Simulation summary

Crystal & Symmetry & System & Method & Remark & Result \\
\hline
AgTe5 & Cmcm, no. 63 & (021)-oriented surface & r²SCAN+rVV10 & - & surface energy 0.38 J/m2 \\
RbIn4 & I4/mmm, no. 139 & (100)-oriented surface & DFT-r2SCAN & - & surface energy 0.45 J/m2 \\
FeCo10B3 & Fm-3m, no. 225 & - & DFT-r2SCAN & - & largest atomic moment 3.12 μB; magnetisation 1.47 T; size of the spin polarisation at Fermi level 68 %; lead of parallel spins over the best other order 96.2 meV per magnetic atom \\
Cr5GeB2 & I4/mcm & - & DFT-r2SCAN & - & largest atomic moment 1.88 μB; magnetisation 0.00 T; size of the spin polarisation at Fermi level 0.00 % \\
ordered CuIn0.5Al0.5Se0.5S1.5 & P1, no. 1 & - & HSE06 with spin-orbit coupling & - & calculated band gap 1.87 eV \\
Ag2PbGeS4 & Ama2, no. 40 & - & DFT-r2SCAN & - & net moment 0.00 μB/atom \\
WFe2 & P63/mmc & (10-10) surface & DFT-r2SCAN & - & surface energy 2.95 J/m2 \\
LaCo4B & P6/mmm & (21-31) surface & DFT-r2SCAN & - & surface energy 1.86 J/m2 \\
Mo3B2 & P4/mbm & - & DFT-r2SCAN & - & bulk modulus 315 GPa \\
CsNaZn3O4 & Cm, no. 8 & (001)-oriented surface & DFT-r2SCAN & - & surface energy 0.47 J/m2 \\
LaBi3Ni4O12 & P1, no. 1 & - & DFT-r2SCAN & the magnetic order is undecided & net moment 0.20 μB/atom \\
cubic perovskite RbUO3 & - & (100)-oriented surface & DFT-r2SCAN & - & ionization energy 2.44 eV \\